DFT results

| formula | method | remark | result |
|---|---|---|---|
| Co(0001) on Hf-ended SrHfO3(101) (orthorhombic perovskite structure) | r2SCAN+rVV10 | this method failed a lab check: a work of adhesion's change between two substrates | work of separation 1.60 J/m²; work of adhesion (at most twice the metal's surface energy) 1.60 J/m²; contact angle 112 degrees |
| Pm-3n Nb3Te(110) on Pca21 ZrO2(110) | r2SCAN+rVV10 | this method failed a lab check: work of separation | work of separation 2.54 J/m² |
| Fm-3m YSb(100) on Fm-3m TiN(100) | r2SCAN+rVV10 | - | work of separation 1.12 J/m²; shortest distance across 2.64 Å; contact potential 1.30 eV |
| AlₓGa₁₋ₓAs (x = 0.625)/Al₀.₆₈₇₅Ga₀.₃₁₂₅As₀.₆₈₇₅Sb₀.₃₁₂₅ heterostructure, strained to GaAs (001) | HSE06 + SOC | - | electron barrier from the first layer into the second -0.112 eV; hole barrier from the first layer into the second -0.491 eV; theoretical first layer's gap 1.95 eV; theoretical second layer's gap 1.35 eV |